Compound	Space group	System	Functional	Result
γ′-Cu3Al	-	-	DFT-PBE	density of states within about 0.2 eV of the Fermi level 0.326 states/eV per atom
Zr4Al3	P6/mmm	+2.4% (0001) biaxial strain, out-of-plane dimension fixed	DFT (r2SCAN)	density of states within about 0.2 eV of the Fermi level 0.437 states/eV per atom; energy relative to the unstrained cell 18.59 meV/atom; mean in-plane stress, positive in tension 6.013 GPa
CoTe	P63/mmc	-	DFT-PBE	density of states within about 0.2 eV of the Fermi level 0.859 states/eV per atom; mean Fermi velocity 3.481 10⁵ m/s
Ti4VCN4	Immm	-	DFT (LDA)	density of states within about 0.2 eV of the Fermi level 0.469 states/eV per atom
Li3Pb	Fm-3m	-	DFT-PBEsol	density of states within about 0.2 eV of the Fermi level 0.317 states/eV per atom; mean Fermi velocity 8.385 10⁵ m/s; shear modulus (Hill average) 18.21 GPa; Young's modulus (Hill average) 44.71 GPa; elastic constant C11 36.63 GPa; elastic constant C12 22.72 GPa
ScRuFe2O6	R3	-	WC	density of states within about 0.2 eV of the Fermi level 0.381 states/eV per atom; spin polarisation near the Fermi level -78.01 %; largest spin moment on one atom 3.566 μB
Pb2NiN2	I4/mmm	at 12 GPa	DFT (r2SCAN)	density of states within about 0.2 eV of the Fermi level 0.752 states/eV per atom
Ru4HfTiSi4	P4/mmm	-	DFT (r2SCAN)	density of states within about 0.2 eV of the Fermi level 0.401 states/eV per atom